Formula & Case & Method & Remark & one-third of the trace of the ¹H hyperfine tensor [MHz] & Smallest-magnitude principal value of the ¹H hyperfine tensor [MHz] & ¹H hyperfine coupling tensor principal component (intermediate in magnitude) [MHz] & Largest-magnitude principal value of the ¹H hyperfine tensor [MHz] \\
\hline
a-InGaZnO4 cooled at a rate of 270 × 10¹² K/s & H atom (neighbours Zn at 1.71 Å (which has 3 O), Zn at 1.85 Å (4 O); nearest O at 2.50 and 2.57 Å) with the most spin in its sphere at interstitial H (charge 0; as H on metal; nearest metals Zn at 1.7 Å, Zn at 1.9 Å, In at 2.7 Å, Ga at 2.9 Å and Ga at 3.1 Å) & r2SCAN & a learned potential made the glass; the structure isn't a minimum in HSE06; this form is never the stable one in HSE06 & 633 & 631 & 633 & 637 \\